Calculations on the reaction AlH₃(N(CH₃)₃)* → AlH₃* + N(CH₃)₃* on Ru(0001) precovered with 9.8 O per nm² (1.02 nm² cell) with harmonic transition-state theory on r2SCAN+rVV10//rev-vdW-DF2 (remark: the same calculation in rev-vdW-DF2 missed its lab check on clean surfaces' barriers; it may split as it lands; the barrier may be too high, as the path starts above the reactants' lowest state; may be too fast, as any rise to the separated fragments isn't counted) yield a base-10 logarithm of the forward reaction rate constant in s⁻¹ at 200 °C of -5.3, a base-10 logarithm of the forward reaction rate constant in s⁻¹ at 300 °C of -2.1 and a base-10 logarithm of the forward reaction rate constant in s⁻¹ at 400 °C of 0.2.
With harmonic transition-state theory on optB88-vdW//rev-vdW-DF2, we obtain for dissociation of adsorbed Si₃H₈ into adsorbed SiH₃SiH₂ and SiH₃ on the Si-terminated (112) surface of tetragonal MoSi₂ carrying 2.4 (CH₃)₃CN per nm² (1.65 nm² cell) (remark: the same calculation in rev-vdW-DF2 missed its lab check on clean surfaces' barriers; the barrier may be too high, as the path starts above the reactants' lowest state; the layer rearranges into a higher form than its reference, and a lower one may exist; only an estimate, as no saddle converged) a base-10 logarithm of the forward reaction rate constant in s⁻¹ at 200 °C of -4.4, a base-10 logarithm of the forward reaction rate constant in s⁻¹ at 300 °C of -1.6, a base-10 logarithm of the forward reaction rate constant in s⁻¹ at 400 °C of 0.4, a log10 of the reverse rate coefficient in s⁻¹ per surface site at 300 °C, for unit coverages of the reacting species of -4.7 and a log10(sr) at 300 °C, with sr the reactive sticking coefficient without blocking by the layer of -13.5.
With harmonic transition-state theory on r2SCAN+rVV10//rev-vdW-DF2, we obtain for the reaction Ir(MeCp)(cod)* → Ir(cyclo[C(CH2)CHCHCHCH])(cod)* + H* on Ir(211) precovered with 7.7 O per nm² (1.82 nm² cell, cod: 1,5-cyclooctadiene) (remark: the same calculation in rev-vdW-DF2 missed its lab check on clean surfaces' barriers; an adsorbed state may be short-lived; may be too fast, as any rise to the separated fragments isn't counted) a base-10 logarithm of the forward reaction rate constant in s⁻¹ at 200 °C of 5.0, a base-10 logarithm of the forward reaction rate constant in s⁻¹ at 300 °C of 6.0 and a base-10 logarithm of the forward reaction rate constant in s⁻¹ at 400 °C of 6.7.
With harmonic transition-state theory on rev-vdW-DF2, we obtain for the reaction Ru(acac)2(CO)2* → Ru(acac)(CO)2* + acac* on Al-terminated RuAl(100) precovered with 2.5 CH3 per nm² (1.61 nm² cell, acac: acetylacetonate) (remark: this method missed its lab check on clean surfaces' barriers; may be too fast, as any rise to the separated fragments isn't counted) a base-10 logarithm of the forward reaction rate constant in s⁻¹ at 200 °C of 4.1, a base-10 logarithm of the forward reaction rate constant in s⁻¹ at 300 °C of 5.8 and a base-10 logarithm of the forward reaction rate constant in s⁻¹ at 400 °C of 7.0.
With harmonic transition-state theory on rev-vdW-DF2, we obtain for loss of one H atom from adsorbed CHCHCCHCH to the surface, forming CHCHCCHC* and H*, on Al-terminated NiAl(100) (remark: this method missed its lab check on barriers) a base-10 logarithm of the forward reaction rate constant in s⁻¹ at 200 °C of -7.5, a base-10 logarithm of the forward reaction rate constant in s⁻¹ at 300 °C of -3.9, a base-10 logarithm of the forward reaction rate constant in s⁻¹ at 400 °C of -1.3 and a log10 of the reverse rate coefficient in s⁻¹ per surface site at 300 °C, for unit coverages of the reacting species of 2.9.
Calculations on CHCHCCHCHCHCO(ads) → CHCHCCHCHCHC(ads) + O(ads) on the Rh(100) surface with harmonic transition-state theory on r2SCAN+rVV10//rev-vdW-DF2 (remark: the same calculation in rev-vdW-DF2 missed its lab check on barriers) yield a base-10 logarithm of the forward reaction rate constant in s⁻¹ at 200 °C of -3.8, a base-10 logarithm of the forward reaction rate constant in s⁻¹ at 300 °C of -0.9, a base-10 logarithm of the forward reaction rate constant in s⁻¹ at 400 °C of 1.2 and a log10 of the reverse rate coefficient in s⁻¹ per surface site at 300 °C, for unit coverages of the reacting species of 0.1.
Calculations on the reaction Mo(CH2CHCH2)Cp(CO)2* → Mo(cyclo[CCHCHCHCH])(CH2CHCH2)(CO)2* + H* on Mo(321) precovered with 1.8 CH2CHCH2 per nm² (1.67 nm² cell) with harmonic transition-state theory on r2SCAN+rVV10//rev-vdW-DF2 (remark: the same calculation in rev-vdW-DF2 missed its lab check on clean surfaces' barriers; the layer rearranges into a higher form than its reference, and a lower one may exist; an adsorbate's ring lies on the surface, and has nearly left its metal; the search may have missed a lower arrangement of the layer; may be too fast, as any rise to the separated fragments isn't counted) yield a base-10 logarithm of the forward reaction rate constant in s⁻¹ at 200 °C of 4.4, a base-10 logarithm of the forward reaction rate constant in s⁻¹ at 300 °C of 5.9 and a base-10 logarithm of the forward reaction rate constant in s⁻¹ at 400 °C of 7.0.
Calculations on the reaction Ni(acac)2* → Ni(CH3C(O)CHC(CH2)O)(acac)* + H* on Ni/Si-terminated NiSi(111) precovered with 7.8 Ni per nm² (1.54 nm² cell, acac: acetylacetonate) with harmonic transition-state theory on r2SCAN+rVV10//rev-vdW-DF2 (remark: the same calculation in rev-vdW-DF2 missed its lab check on clean surfaces' barriers; may be too fast, as any rise to the separated fragments isn't counted) yield a base-10 logarithm of the forward reaction rate constant in s⁻¹ at 200 °C of 3.0, a base-10 logarithm of the forward reaction rate constant in s⁻¹ at 300 °C of 4.6, a base-10 logarithm of the forward reaction rate constant in s⁻¹ at 400 °C of 5.8 and a base-10 logarithm of the reactive sticking coefficient at 300 °C of 0.0.
With harmonic transition-state theory on RPBE//rev-vdW-DF2, we obtain for the reaction Hf(N(CH3)2)3(Cp)* + H* → Hf(N(CH3)2)2(Cp)* + HN(CH3)2* on Si-terminated HfSi(210) (axes b < c < a) (remark: only an estimate, as no saddle converged) a log10 of the forward reaction rate per site in s⁻¹ at unit coverages and 200 °C of -7.4, a log10 of the forward reaction rate per site in s⁻¹ at unit coverages and 300 °C of -4.0, a log10 of the forward reaction rate per site in s⁻¹ at unit coverages and 400 °C of -1.7 and a log10 of the reverse rate coefficient in s⁻¹ per surface site at 300 °C, for unit coverages of the reacting species of -15.6.
Calculations on the reaction Al(N(CH3)2)2(Me-amd)* → Al(N(CH3)2)(Me-amd)* + N(CH3)2* on Al/Cu-terminated θ-CuAl2(101) (Me-amd: N,N'-dimethylacetamidinate) with harmonic transition-state theory on r2SCAN+rVV10//rev-vdW-DF2 (remark: the same calculation in rev-vdW-DF2 missed its lab check on barriers) yield a base-10 logarithm of the forward reaction rate constant in s⁻¹ at 200 °C of 9.8, a base-10 logarithm of the forward reaction rate constant in s⁻¹ at 300 °C of 10.9, a base-10 logarithm of the forward reaction rate constant in s⁻¹ at 400 °C of 11.7, a log10 of the reverse rate coefficient in s⁻¹ per surface site at 300 °C, for unit coverages of the reacting species of 2.9 and a base-10 logarithm of the reactive sticking coefficient at 300 °C of 0.0.
Calculations on the reaction CH* → C* + H* on Si-terminated tetragonal WSi2(112) precovered with 4.8 F per nm² (1.24 nm² cell) with harmonic transition-state theory on r2SCAN+rVV10//rev-vdW-DF2 (remark: the same calculation in rev-vdW-DF2 missed its lab check on clean surfaces' barriers; the surface itself rearranges) yield a base-10 logarithm of the forward reaction rate constant in s⁻¹ at 200 °C of -5.6, a base-10 logarithm of the forward reaction rate constant in s⁻¹ at 300 °C of -2.2, a base-10 logarithm of the forward reaction rate constant in s⁻¹ at 400 °C of 0.1 and a log10 of the reverse rate coefficient in s⁻¹ per surface site at 300 °C, for unit coverages of the reacting species of 7.2.